Computed values

Compound  Space group  System  Method  Remark  Result
borophosphosilicate glass with three B and two P to 14 Si (modelled as Si28B6P4O75)  -  one Ne atom, at one cell's bottleneck, in a ring of 4 Si, 1 B, 2 P and 7 O atoms, centred 2.02 Å from the nearest atom of the undisturbed glass, closest contact Ne to O 2.41 Å  transition-state theory on r²SCAN+rVV10  not checked against measurements; the glass is a bond-switching model; the top is approximate, as no saddle converged; uncertain by an order of magnitude or more; a real film may be far more permeable  log₁₀[P/(mol m⁻¹ s⁻¹ Pa⁻¹)] (that cell, dilute gas, 25 °C) -22.4; log₁₀[P/(mol m⁻¹ s⁻¹ Pa⁻¹)] (that cell, dilute gas, 200 °C) -19.3; log₁₀[P/(mol m⁻¹ s⁻¹ Pa⁻¹)] (that cell, dilute gas, 400 °C) -17.7; log₁₀[P/(mol m⁻¹ s⁻¹ Pa⁻¹)] (that cell, dilute gas, 900 °C) -16.0
LaIr2Si2  P4/nmm  r2SCAN structure  r²SCAN + spin-orbit coupling  -  ρλ along the a axis at constant λ 12.0 ×10⁻¹⁶ Ω m²; resistivity–mean free path product for transport along c, constant-λ approximation 65.7 ×10⁻¹⁶ Ω m²; resistivity × mean free path (constant MFP, based on direction-averaged conductivity) 16.4 ×10⁻¹⁶ Ω m²
α-quartz SiO2  -  C dopant on an O site paired with a Sn dopant on a Si site (C_O–Sn_Si), charge +1, spin 1/2, about C1 symmetry, nucleus: O with 2 Si at 1.62 Å, 3.04 Å from the atom with the most spin  r²SCAN on HSE06 geometries  this charge is never the stable one; in a test radical the isotropic part was over 25% off the all-electron value  Fermi contact hyperfine coupling a_iso of ¹⁷O -9.98 MHz; axial component of the ¹⁷O hyperfine tensor, (A∥ − A_iso)/2 -1.16 MHz
alpha-Al2O3  No. 167  Sn dopant on an Al site (Sn_Al), charge +1, no free-carrier scattering, 1e20 defects/cm³, averaged over directions  HSE06 (partly with r²SCAN force constants) + T-matrix and Boltzmann transport  the same calculation in r2SCAN missed its lab check on dopants that give free carriers; the defect's scattering is probably a little low  loss of lattice thermal conductivity (LTC) at room temperature 25 %; increase in inverse thermal conductivity at room temperature 8.9 m K/kW
a-SiCN:H (21 at.% H, Si46N32C26H28)  -  one CO molecule  transition-state theory on r²SCAN on r²SCAN+rVV10 geometries  not checked against measurements; the glass is a bond-switching model; for the intact gas, which may also react with the glass; may be too low, as a cell with no path isn't counted; uncertain by an order of magnitude or more; a real film may be far more permeable; in some cells the gas reacts beyond the saddle  3-cell median of log₁₀ permeability at 25 °C in the dilute limit, with permeability in mol·m/(m²·s·Pa) -45.2; 3-cell median of log₁₀ permeability at 200 °C in the dilute limit, with permeability in mol·m/(m²·s·Pa) -34.4; 3-cell median of log₁₀ permeability at 400 °C in the dilute limit, with permeability in mol·m/(m²·s·Pa) -28.9
gaseous BBr3  -  name: boron tribromide  ωB97M-V without VV10//ωB97X-D3(BJ)  -  dipole moment μ 0.00 D; mean static electronic polarizability volume α′ 11.6 Å3
HCl-covered AlN(10-10) (2.2 HCl/nm², initially bare)  -  0.93 nm² cell  r²SCAN+rVV10  -  mean atoms-in-molecules (AIM) charge by Bader partitioning for added Cl with Al coordination number 1 -0.84 e; average Cl–Al bond length of added Cl bonded to 1 Al 2.149 angstrom
In in place of one Si atom 4.2 Å below the Si-terminated TaSi2(10-12) surface  -  -  rev-vdW-DF2  this method missed its lab check on pure metals  E_form(In_Si) with respect to InH3(g) − 3/2 H2(g) and solid Si -0.14 eV
Mn(CO)2⁺ formation from gas-phase MnI(CO)2 (e⁻ + MnI(CO)2 → Mn(CO)2⁺ + I + 2e⁻)  -  -  r²SCAN-D4//ωB97X-D3(BJ)  not checked against measurements  reaction threshold energy from thermochemistry at 0 K 9.79 eV
CH2C(C)CHO adsorbed on the Ru (10-15) facet  -  -  rev-vdW-DF2  this method missed its lab check  formation energy w.r.t. CH4(g) + H2O(g) + H2(g) 3.15 eV
zincblende Si0.5Ge0.5  No. 216  Se dopant on a Si site (Se_Si), an ordered alloy, net spin 0 μB at charge +2 and 1 μB at charge +1  HSE06  such values missed their lab check  relaxation energy in charge state +2, from the equilibrium geometry of charge state +1 0.03 eV; Huang–Rhys factor for lattice relaxation after the charge-state change +1 → +2, evaluated in charge state +2 1.2; ħΩ (charge +2, +2/+1 configuration coordinate) 26 meV; relaxation energy in charge state +1, from the equilibrium geometry of charge state +2 0.03 eV; Huang–Rhys factor for lattice relaxation after the charge-state change +2 → +1, evaluated in charge state +1 1.2; ħΩ (charge +1, +2/+1 configuration coordinate) 27 meV
Ir(MeCp)(cod) adsorbed on Ir(211) precovered with 7.7 O per nm²  -  1.82 nm² cell, cod: 1,5-cyclooctadiene  RPBE//rev-vdW-DF2  the same calculation in rev-vdW-DF2 missed its lab check on clean surfaces; an adsorbed state may be short-lived; it binds differently on the clean surface  change in adsorption energy relative to the clean surface (positive = weaker binding) 0.71 eV